DFT results

DFT-PBE run on SnPt₃Ni₄V₂ (space group C2/m) finished: V/N = 14 Å3/atom
r²SCAN+U run on Mn₂BeO₄ (space group P2₁/c) finished: maximum local magnetic moment = 3.38 μB, magnetization = 0.00 T, energy gain of the FM state over the most stable alternative spin configuration = -12.1 meV per magnetic atom
r²SCAN+rVV10 run on AuPtLa (space group Imm2) finished: volumetric mass density = 12.88 g cm⁻³, cohesive energy = 5.68 eV per atom, Fermi-level density of states = 0.532 per eV per atom
DFT-PBE run on Au₃Ho₃Sb₄ (space group I4̄3d) (remark: 4f moments left out) finished: net magnetic moment μ = 0.0 μ_B/atom
DFT-r2SCAN run on Rh₃OsFe₄ (space group Im3̄m) finished: V/N = 13 Å3/atom
DFT-r2SCAN run on K₃NBr₆ (space group C2/m) finished: theoretical energy gap = 2.4 eV
DFT-HSE06 run on Co₃Ba₄O₉ (space group Cm) finished: E_g^HSE06 = 2.71 eV
r²SCAN+U run on Fe₂PbKO₃F₃ (space group Pmc2₁) finished: V/N = 13 Å3/atom
DFT-r2SCAN run on TaRhGe (space group F-43m) finished: volumetric mass density = 11.33 g cm⁻³, decomposition energy ΔE_d (compound minus competing phases) = -109 meV atom⁻¹, cohesive energy = 6.38 eV per atom
DFT-r2SCAN run on Ni₄Nb₃Sb₄ (space group P4̄3m) finished: net magnetic moment μ = 0.1 μ_B/atom
DFT-r2SCAN run on Ca2Y3Ni3Si7 (space group Amm2) finished: volumetric mass density = 4.24 g cm⁻³, decomposition energy ΔE_d (compound minus competing phases) = 50 meV atom⁻¹, cohesive energy = 4.97 eV per atom, Fermi-level density of states = 0.35 per eV per atom
DFT-HSE06 run on Ag₃F₈ (space group P2₁/c) finished: theoretical E_g (direct) = 2.49 eV